## 2,4-dimethyl-1,3-pentadiene adsorbed on bare Cu(111), coverage 1.14 per nm², intact
r²SCAN+rVV10 results
shortest C-Cu bond length between adsorbate and surface: 2.22 Å
maximum adsorption-induced C–C bond length change: 0.045 Å